Computed values

Q: What does r²SCAN give for the dilute limit of Ru doping in L12 FeNi₃ (space group #221) (remark: it replaces Fe; with a chemical potential of -0.51 eV for the replaced atom)?
A: The impurity solution energy relative to its pure element is 0.44 eV.

Task: estimate the r²SCAN+rVV10 result for Ta2WTe6 (space group C2/m).
Answer: exfoliation energy per unit area 22.6 meV/Å², energy of exfoliation 86 meV atom⁻¹, exfoliation energy relative to a lower-energy bulk stacking 22.8 meV/Å², monolayer DOS at E_F 0.29 per eV per atom and single-layer band overlap 0.13 eV

Task: estimate the CCSD(T) embedded in RPA+ result for Be diffusing interstitially in ZnSe (doubly positive) (remark: this method missed its lab check).
Answer: E_m (3D) 1.09 eV

Task: estimate the HSE06 result for S on O's site in beta-PtO2 (space group Pnnm).
Answer: E(+1/0) - E_VBM 0.35 eV and E_CBM - E(+1/0) 1.69 eV